DFT results

formula, case, method, remark, ionisation energy [eV]
WMo2S6 (tungsten molybdenum sulfide), two-dimensional crystal, DFT (r2SCAN), -, 6.05
SnZnSe2 (tin zinc selenide), two-dimensional crystal, DFT (r2SCAN), doubtful, 5.52
GeBiSbTe4, sheet, HSE06@PBE, -, 5.20
tin disulfide, "two-dimensional crystal, isotropic in-plane strain of +1.2%", HSE06@PBE, -, 7.45
Al2Si2P3Br3, sheet, DFT-PBEsol, doubtful, 6.21
aluminum monoselenide, "two-dimensional crystal, isotropic in-plane strain of +1%", HSE06@PBE, -, 6.20
Sn2SeTe, sheet, rMS-RPBEl, -, 3.83
tin selenide, two-dimensional crystal, DFT (LDA), -, 4.39
Ga2Si2P3Br3, two-dimensional crystal, hybrid DFT (HSE06), doubtful, 6.44
TiSn2Se6 (titanium tin selenide), two-dimensional crystal, DFT-PBEsol, -, 5.67
Sb2SeS2, "sheet, +1.5% biaxial strain in its plane", DFT-PBEsol, -, 5.23
ScSb3Se4Te2, "sheet, +3% uniaxial strain in its plane, at right angles to a shortest lattice vector, other dimensions held", hybrid DFT (HSE06), doubtful, 6.04
ordered HfS1.5Se0.5, two-dimensional crystal, DFT (r2SCAN), -, 6.38
USbAsO6, two-dimensional crystal, HISS, doubtful, 7.33
ordered GaTe0.25Se0.25S0.5, "two-dimensional crystal, +0.75% uniaxial strain along the shortest lattice vector", MS2, doubtful, 5.75
In3GaTe4, "sheet, +1.5% uniaxial strain along a shortest lattice vector, other dimensions held", DFT (r2SCAN), -, 5.60
ordered GaTe0.5Se0.5, two-dimensional crystal, HSEsol, doubtful, 5.88
SnGeS4, "sheet, on the lattice of SnGeSe4", DFT-PBEsol, -, 6.83
WSSe, two-dimensional crystal, DFT (LDA), doubtful, 6.03
arsenic triselenide, "two-dimensional crystal, isotropic in-plane strain of +1.2%", HSE06@PBE, -, 5.45
ordered TiS0.5Se1.5, "two-dimensional crystal, with the lattice vectors of Sn2SSe3", rSCAN, "doubtful: the cells may differ in a second way, such as a distortion that only some of them made, so their differences needn't come from the stated change", 6.18
ZrSnS2Se2, "two-dimensional crystal, isotropic in-plane strain of -0.5%", DFT (r2SCAN), doubtful, 6.40
ordered In0.5Ga0.5S0.5Se0.5, "two-dimensional crystal, isotropic in-plane strain of -0.75%", HSE06@PBE, -, 5.87
CdSnSeTe, two-dimensional crystal, DFT (r2SCAN), doubtful, 4.87
GaB3N2P2, "two-dimensional crystal, uniaxial strain εyy = +2%, y in-plane and ⊥ shortest lattice vector", DFT (LDA), doubtful, 5.36
InSiTe3, "two-dimensional crystal, isotropic in-plane strain of -1.5%", HSEsol, -, 5.63
SnGeBi4Se8, sheet, HSEsol, doubtful, 6.03
tungsten disulfide, two-dimensional crystal, WC, -, 5.66
ordered Sb2S0.5Se0.5Te2, "two-dimensional crystal, ε = +2% along the shortest lattice translation, zero transverse strain", DFT (r2SCAN), doubtful, 5.16
AlB3N2P2, sheet, DFT (r2SCAN), doubtful, 5.54
As5P, two-dimensional crystal, WC, doubtful, 4.09
plutonium tribromide, two-dimensional crystal, hybrid DFT (HSE06), -, 6.63